{"compound": "SnSi4C2Ge3", "space_group": "Imm2", "method": "HISS", "calculated band gap [eV]": 0.0}
{"compound": "RuGe2", "space_group": "#12", "method": "hybrid DFT (HSE06)", "remark": "doubtful", "calculated band gap [eV]": 0.3}